Calculated properties

Ba$_2$ZnH$_6$ (space group P$\bar{3}$m1) / PET-MAD-S 1.6+D3(BJ) (machine-learned potential) / cell volume per atom: 13.0 A^3/atom
γ-SrRh$_2$As$_2$ / TPSS / cell volume per atom: 19.9 A^3/atom
Mg$_3$HgSe$_4$ (space group R$\bar{3}$m) / PET-OMAD-S (machine-learned potential) / cell volume per atom: 21.0 A^3/atom
Sc$_3$AlN$_4$ (space group Cmmm) / GGA-PBEsol / cell volume per atom: 10.5 A^3/atom
Au4SnSiBi4 (space group Pm), +0.75% biaxial strain in the (001) plane / GGA-PBEsol / cell volume per atom: 25.2 A^3/atom
triclinic Ag2Ga2SeSTe2 (space group P1) / MS-PBEl / cell volume per atom: 27.0 A^3/atom
ZnSnS$_3$ (space group R$\bar{3}$) / HSE06+D3(BJ) / cell volume per atom: 20.3 A^3/atom
Co$_2$Sn$_3$Ge (space group Pn$\bar{3}$m) / SevenNet-0 (machine-learned potential) / cell volume per atom: 19.0 A^3/atom
AgLu$_2$AsSe$_2$ (space group I$\bar{4}$m2) / MS0 / cell volume per atom: 29.8 A^3/atom
Hg2Zn3S2Te3 (space group R3m), -0.5% biaxial strain in the (10-10) plane / GGA-PBEsol / cell volume per atom: 26.6 A^3/atom
PbSnS$_2$ (space group R$\bar{3}$m) / r²SCAN / cell volume per atom: 25.6 A^3/atom
TaWMo$_2$N$_4$ (space group Pmm2) / r²SCAN+D3(BJ)-ATM / cell volume per atom: 10.2 A^3/atom
In$_2$Al$_2$PAs$_3$ (space group P$\bar{4}$m2), (110) in-plane biaxial strain of +2% / r²SCAN+D4 / cell volume per atom: 25.1 A^3/atom
In$_4$SSe (space group C2/m), (001) in-plane biaxial strain of +1% / HSE / cell volume per atom: 27.1 A^3/atom
SrLaPt$_2$Sb$_2$ (space group P$\bar{3}$m1) / AM05 / cell volume per atom: 25.7 A^3/atom
Cs2GeClBr5 (space group I4mm) / GGA-PBEsol / cell volume per atom: 33.0 A^3/atom